Simulation summary

We ran r2SCAN+rVV10 on tetragonal InGaP2(112) [zincblende (110)]/cubic ErNiSb(110) and found that its work of separation is 1.53 J/m², its shortest distance across is 2.21 Å and its interface dipole is 1.02 eV.

We ran r2SCAN+rVV10 on cubic TbHg(110)/orthorhombic Ba3P4(100) (remark: this method failed a lab check: work of separation) and found that its work of separation is 1.45 J/m².

We ran r2SCAN+rVV10 with HSE06 band edges on the cubic NaF(100)/rhombohedral MoS2(0001) heterointerface and found that its valence offset (film less substrate) is -2.72 eV and its conduction offset (film less substrate) is 4.70 eV.

When trigonal YZrTe2 (space group P-3m1) is calculated with r2SCAN+rVV10, the mass that the first step takes up as Mg is 1.7 %.

We ran r2SCAN+rVV10 on fcc Ag(100)/trirutile ZnSb2O6(100) and found that its shortest distance across is 2.22 Å and its interface dipole is -2.21 eV.

When P21/m Ta2Se3(10-1) on Fm-3m K2Te(110) is calculated with r2SCAN+rVV10 (remark: this method failed a lab check: work of separation), the work of separation is 0.399 J/m².

When ScNbBC (space group Cmcm) is calculated with DFT-r2SCAN, the magnetic moment is 0.00 μB/atom.

We ran r2SCAN+rVV10 on fcc Au(100)/tetragonal SnF4(001), lattice match 2 and found that its shortest distance across is 2.59 Å and its interface dipole is -1.75 eV.

We ran r2SCAN+rVV10 on P63mc InN(10-10) on P63mc GaN(11-20) and found that its work of separation is 1.97 J/m², its shortest distance across is 1.54 Å and its interface dipole is -0.0732 eV.

When hcp Os(10-10)/D03 Fe3Si(100) is calculated with r2SCAN+rVV10, the work of separation is 5.78 J/m², the shortest distance across is 2.46 Å and the contact potential is 0.927 eV.

We ran r2SCAN+rVV10 with HSE06 band edges on the cubic SrF2(110)/tetragonal AgAlSe2(101) heterointerface and found that its valence offset (film less substrate) is -3.83 eV and its conduction offset (film less substrate) is 2.93 eV.

We ran r2SCAN+rVV10 with HSE06 band edges on a bcc W(110) contact to rock-salt MgO(100), lattice match 2 (remark: this method failed a lab check: a barrier's change between two metals on one substrate) and found that its electron barrier is 3.21 eV and its hole barrier is 3.49 eV.